PBE predicts that the GeO₄Sn (100) surface (space group Pmn2₁) (film 9.3 angstroms in thickness) has a calculated E_gap of 0.4 eV.
PBEsol gives the chalcopyrite magnesium germanium arsenide (110) surface (film 4.2 angstroms in thickness) a calculated direct band gap of 1.159 eV.